Calculated properties

- MnLa$_{3}$C$_{3}$ (Cmcm, no. 63): r²SCAN mean Mn spin moment together with the spin it induces in its surroundings 0.71 μB